{"compound": "Ta₃Hf₃GeSi₂", "space_group": "P6̄2m, no. 189", "method": "DFT (PBEsol)", "formation energy [eV/atom]": -0.45}
{"compound": "Al6C3N2", "space_group": "R-3m", "method": "vdW-DF-cx", "calculated band gap [eV]": 0.00}